DFT results

When Zr₃CuO (Cmcm, orthorhombic) is calculated with r2SCAN, the stiffness coefficient c11 is 257 GPa, the stiffness coefficient c12 is 108 GPa, the stiffness coefficient c13 is 94.0 GPa, the stiffness coefficient c22 is 221 GPa, the stiffness coefficient c23 is 104 GPa and the stiffness coefficient c33 is 266 GPa.
We ran r2SCAN on BaTaTeO6 (P-31c) and found that its stiffness coefficient c11 is 183 GPa, its stiffness coefficient c12 is 134 GPa, its stiffness coefficient c13 is 43.1 GPa, its stiffness coefficient c33 is 85.1 GPa, its stiffness coefficient c44 is 28.4 GPa and its stiffness coefficient c15 is 12.4 GPa.
When C₄H₈Li₂O₈ (P-1, triclinic) is calculated with r2SCAN+rVV10, the stiffness coefficient c24 is -4.3 GPa, the stiffness coefficient c25 is 2.1 GPa, the stiffness coefficient c26 is 3.6 GPa, the stiffness coefficient c34 is 0.9 GPa, the stiffness coefficient c35 is -16.9 GPa and the stiffness coefficient c36 is -4.9 GPa.
When AgSnF₆ (P-1, triclinic) is calculated with r2SCAN, the stiffness coefficient c44 is 22.0 GPa, the stiffness coefficient c55 is 28.7 GPa, the stiffness coefficient c66 is 14.9 GPa, the stiffness coefficient c14 is 12.6 GPa, the stiffness coefficient c15 is -4.3 GPa and the stiffness coefficient c16 is 4.1 GPa.
When CaLa₂N (R3m, rhombohedral) is calculated with r2SCAN+rVV10, the stiffness coefficient c11 is 75.7 GPa, the stiffness coefficient c12 is 29.2 GPa, the stiffness coefficient c13 is 14.5 GPa, the stiffness coefficient c33 is 74.0 GPa, the stiffness coefficient c44 is 7.5 GPa and the stiffness coefficient c14 is -1.9 GPa.
When Y₄Zr₃O₁₂ (P-1, triclinic) is calculated with r2SCAN, the stiffness coefficient c11 is 292 GPa, the stiffness coefficient c12 is 135 GPa, the stiffness coefficient c13 is 125 GPa, the stiffness coefficient c22 is 238 GPa, the stiffness coefficient c23 is 120 GPa and the stiffness coefficient c33 is 256 GPa.
When Mg₆InSn (P-6m2, hexagonal) is calculated with r2SCAN, the stiffness coefficient c11 is 74.0 GPa, the stiffness coefficient c12 is 34.8 GPa, the stiffness coefficient c13 is 30.9 GPa, the stiffness coefficient c33 is 73.5 GPa and the stiffness coefficient c44 is 13.0 GPa.
When Ba₂LuRuO₆ (Fm-3m, cubic) is calculated with r2SCAN, the stiffness coefficient c11 is 309 GPa, the stiffness coefficient c12 is 76.8 GPa and the stiffness coefficient c44 is 79.0 GPa.